* hafnon (hafnium(IV) silicate), Ti_{Hf}-Si_{Hf}, charge +1, spin 1/2, about C1 symmetry, nucleus: Si with 5 O at 1.72 to 1.85 Å and 1 Si at 2.53 Å, part of the defect, 3.05 Å from the atom with the most spin: hybrid DFT (HSE06) (remark: the isotropic part lacks core polarization) isotropic ²⁹Si hyperfine coupling a 1.79 MHz, axial ²⁹Si hyperfine coupling b (A∥ = a + 2b) -0.42 MHz
* 4H-SiC (P63mc), B on C's site next to Sc on Si's site, 4H polytype, charge -1, spin 1/2, on the hexagonal site of C and the quasi-cubic site of Si, about Cs symmetry, nucleus: Si with 3 C at 1.88 to 1.89 Å and 1 B at 1.90 Å, 1.9 Å from the atom with the most spin, mean of 2 alike: PBEsol on HSE06 geometries (remark: the isotropic part lacks core polarization) isotropic ²⁹Si hyperfine coupling a 21.4 MHz, axial ²⁹Si hyperfine coupling b (A∥ = a + 2b) 0.42 MHz
* Si (elemental silicon), Sn_{Si}-Au_{Si}, charge 0, spin 1/2, about Cs symmetry, nucleus: Si with 3 Si at 2.32 to 2.36 Å and 1 Au at 2.36 Å, 4.13 Å from the atom with the most spin: DD-PBE0 on HSE06 geometries (remark: rough, as it's sensitive to the k-mesh; the isotropic part lacks core polarization) isotropic ²⁹Si hyperfine coupling a 20.5 MHz, axial ²⁹Si hyperfine coupling b (A∥ = a + 2b) 2.00 MHz
* alpha-quartz SiO2 (P3221), Re on Si's site, charge +2, spin 1/2, about C2 symmetry, nucleus: Si with 4 O at 1.58 to 1.73 Å, 3.28 Å from the atom with the most spin, mean of 2 alike: hybrid DFT (HSE06) (remark: the isotropic part lacks core polarization) isotropic ²⁹Si hyperfine coupling a -4.70 MHz, axial ²⁹Si hyperfine coupling b (A∥ = a + 2b) -1.01 MHz
* Si₂N₂O (disilicon dinitride oxide) (Cmc2₁), Co_{Si}, charge 0, spin 5/2, about C1 symmetry, nucleus: Si with 1 O at 1.62 Å and 3 N at 1.71 to 1.73 Å, 3.06 Å from the atom with the most spin: PBEsol on HSE06 geometries (remark: the isotropic part lacks core polarization) isotropic ²⁹Si hyperfine coupling a -2.72 MHz, axial ²⁹Si hyperfine coupling b (A∥ = a + 2b) -0.65 MHz
* β-trisilicon tetranitride (P6₃/m), Hf_{Si}-Hf_{Si}, charge -1, spin 1/2, about C1 symmetry, nucleus: Si with 4 N at 1.67 to 1.77 Å, 3.07 Å from the atom with the most spin: DD-PBE0 on HSE06 geometries (remark: the isotropic part lacks core polarization) isotropic ²⁹Si hyperfine coupling a -19.5 MHz, axial ²⁹Si hyperfine coupling b (A∥ = a + 2b) -1.83 MHz
* zircon (ZrSiO₄), Hᵢ-Hᵢ, charge -1, spin 1/2, about C1 symmetry, nucleus: Si with 4 O at 1.61 to 1.64 Å, 3.69 Å from the atom with the most spin: hybrid DFT (HSE06) (remark: this charge is never the stable one; the isotropic part lacks core polarization) isotropic ²⁹Si hyperfine coupling a -2.32 MHz, axial ²⁹Si hyperfine coupling b (A∥ = a + 2b) -0.62 MHz
* zinc-blende Si₀.₅Ge₀.₅, Ag_{Si}, an ordered alloy, charge -1, spin 1, about C3v symmetry, nucleus: Si with 4 Ge at 2.40 Å, 7.84 Å from the atom with the most spin, mean of 6 alike: hybrid DFT (HSE06) (remark: the ground state is unsure; the isotropic part lacks core polarization) isotropic ²⁹Si hyperfine coupling a -5.06 MHz, axial ²⁹Si hyperfine coupling b (A∥ = a + 2b) -1.16 MHz